amorphous ternary oxide containing gallium and zinc in a mole ratio of 5 to 1, O atom (bonded to 2 Ga and 1 Zn; 3.71 Å from the defect) at an O vacancy holding one H (charge -1; as H on metal; the missing O was bonded to 3 Ga; nearest metals Ga at 1.8 Å, Ga at 1.8 Å, Ga at 1.9 Å, Zn at 3.6 Å and Ga at 3.6 Å) | LAK on r2SCAN geometries (remark: such values missed their lab check; a learned potential made the glass; metals trap two of the electrons) | nuclear quadrupole coupling constant C_Q of ¹⁷O: 4.81 MHz
4H-SiC (P63mc), As on Si's site next to Cl on C's site, 4H polytype, charge -1, spin 1/2, on the hexagonal site of C and the hexagonal site of Si, about C1 symmetry, nucleus: Si with 4 C at 1.88 to 1.89 Å, 2.67 Å from the atom with the most spin | HSE06 hybrid DFT (remark: the isotropic part lacks core polarization) | isotropic ²⁹Si hyperfine parameter A_iso: -27.3 MHz | axial component b of the ²⁹Si hyperfine tensor (A∥ = a + 2b): -1.37 MHz
non-crystalline Al2O3 carrying 7.2 OH per nm² of surface, Hf atom (in C16H41HfN4; bonded to 4 N, and to O of the surface) of reacted Hf(NEt2)4 (turned into C16H41HfN4 (with H from the slab, on O)), θ = 0.45 nm⁻² | r2SCAN on r2SCAN+rVV10 geometries (remark: one small patch, and a learned potential made the glass; the surface is metastable, as it has a lower form; other products may be lower) | net Bader charge of the hafnium atom in the ground state: 2.42 e | final-state partial charge on Hf from Bader analysis, including the charge of the core hole: 2.45 e | adsorbate's uptake of Bader electrons in response to core ionisation (overstates the charge transfer): 0.21
rhombohedral YOF (R-3m), Rh on Y's site | r2SCAN with HSE06 band edges (remark: the carriers may be the host's own; a charge may not be stable) | most positive stable charge state: 3 e | minimum stable charge q_min: -4 e
zincblende ZnSe (No. 216), Li(Zn)–V(Zn) complex, in the q = -1 charge state | r2SCAN meta-GGA (remark: such values missed their lab check, which had only other elements) | Se 3d binding energy shift relative to defect-free bulk in the initial-state approximation (single atom 1.7 Å from the defect centre): 0.37 eV | initial-state Se 3d core-level binding-energy shift relative to the perfect crystal, averaged over 2 atoms 3.0 Å from the defect center: -1.11 eV | initial-state Se 3d core-level binding-energy shift relative to the perfect crystal, averaged over 2 atoms 3.2 Å from the defect center: -0.89 eV | initial-state Zn 2p core-level binding-energy shift relative to the perfect crystal, averaged over 2 atoms 3.4 Å from the defect center: -0.68 eV | Se 3d binding energy shift relative to defect-free bulk in the initial-state approximation (single atom 3.5 Å from the defect centre): 0.42 eV | Se 3d binding energy shift relative to defect-free bulk in the initial-state approximation (single atom 4.2 Å from the defect centre): -0.68 eV
amorphous ternary oxide containing indium and zinc in a mole ratio of 2 to 1, In atom (bonded to 5 O; to 6 O without the defect; 2.31 Å from the defect) at an O vacancy (charge +2; the missing O was bonded to 3 In and 1 Zn; nearest metals In at 2.3 Å, In at 2.5 Å, In at 2.6 Å, In at 2.8 Å and Zn at 2.9 Å) | HSE06 on r2SCAN geometries (remark: such values missed their lab check, which had only other elements; a learned potential made the glass; includes a lasting rearrangement of the glass) | C_Q (e²qQ/h) of ¹¹⁵In: -158 MHz
two GaSe-type AlSe layers stacked antiparallel in the AbbA CbbC sequence, registry given bottom first, anions in caps | r2SCAN+rVV10 (remark: not checked against measurements) | ΔE w.r.t. AbbA BaaB stacking: 2.72 meV per unit cell
cubic BP (No. 216), Ca substituting for B at the (111) coherent twin boundary, ortho-twin, in the -1 charge state | PBEsol on rescaled r2SCAN geometries (VASP) (remark: not checked against measurements; uncertain by about 0.005 eV from the potential step across the fault) | dopant segregation energy at the site closest to the fault plane, taken from the side of the polar fault with the lower dopant energy, negative values meaning segregation is favored: 0.008 eV | minimum segregation energy over sites near the planar fault, for the side of the polar fault on which the defect has the lower energy, negative if bound to the fault: -0.495 eV
beta-Si3N4 (No. 176), C(N)–V(N) complex, at N sites with 3 Si neighbors (average 1.73 Å) and 3 Si neighbors (average 1.74 Å), spin moment 0 μB in the 0 charge state and 1 μB in the -1 charge state | r2SCAN meta-GGA (remark: such energies were too low in their lab check) | vertical PL energy, conduction band electron captured by the defect at q = 0: 0.64 eV | vertical optical transition energy for electron ionization at q = -1: 3.20 eV | vertical PL energy, valence band hole captured by the defect at q = -1: 1.79 eV | Franck-Condon photoionization energy for hole release from charge 0: 4.35 eV
ordered Hf0.5Zr0.5O2 (No. 7), Al(Hf)–Si(Hf) complex, polar orthorhombic phase, Hf and Zr in alternate (001) planes, charge 0, spin 1/2, about C1 symmetry, nucleus: Hf with 7 O at 2.05 to 2.37 Å, 3.6 Å from the atom with the most spin | DD-PBE0 on HSE06 geometries (remark: a lower, rearranged state exists) | net spin within the atom's Voronoi cell: 0.002 electrons
titanium-doped tetragonal-phase Hf0.25Zr0.75O2 (P42/nmc), doping level 3.12% of cation sites, cell and ions relaxed to zero stress, single Zr24Hf7TiO64 SQS cell | HSE06 hybrid DFT (remark: not checked against measurements) | minimum pseudocubic lattice parameter: 5.066 angstrom | middle pseudocubic lattice parameter: 5.066 angstrom | largest pseudocubic lattice parameter: 5.199 angstrom
first transition state in the aqueous oxidation of the Si-Si bond of SiF3-SiH2PH2 (a cluster model of phosphorus-doped silicon) by peracetic acid, 3 further explicit waters, etchant at 1 mol/L, multistep oxidation; at this point: Si-O forms and H transfer | B3LYP-D4/C-PCM | Si-Si bond distance (bond to the leaving group): 2.337 angstrom | imaginary-mode frequency νi (magnitude): 186 cm^-1 | incipient Si–O bond length: 2.194 angstrom | angle between the forming bond and the leaving-group bond: 88 °